DFT results

| Formula | Symmetry | Theory | Bulk modulus B [GPa] |
|---|---|---|---|
| rubidium lithium fluoride RbLi₂F₃ | No. 71 | DFT-HSE06 | 48 |